Simulation summary

Compound	Space group	System	Theory	Remark	Specific surface energy [J m-2]
NiHf$_2$C	Cmcm	(110) face, 13.1 Å slab	DFT (r2SCAN)	-	2.7
copper niobate (CuNb$_2$O$_6$)	P-1	(100) face, 7.3 Å slab	DFT (r2SCAN)	not the ground state	0.8
RhSbS	P2$_1$3	(001) face, 12.0 Å slab	hybrid DFT (HSE06)	-	1.1
SnPt$_2$Y	P6$_3$/mmc	(10-10) face, 3.9 Å slab	HISS	doubtful: it includes the strain energy of another functional's geometry	1.9
Ni$_8$PtCo$_4$	C2/m	(100) face, 3.9 Å slab	hybrid DFT (HSE06)	doubtful: it includes the strain energy of another functional's geometry	1.8
HgGeSe	P21/m	(010) surface, 4.0 Å film	DFT-PBEsol	-	0.2
Ag2In	Cmcm	(001) surface, 9.6 Å film	hybrid DFT (HSE06)	doubtful: it includes the strain energy of another functional's geometry	0.6
BiNiO$_4$	I4$_1$md	(100) face, 10.0 Å slab	DFT (r2SCAN)	-	0.7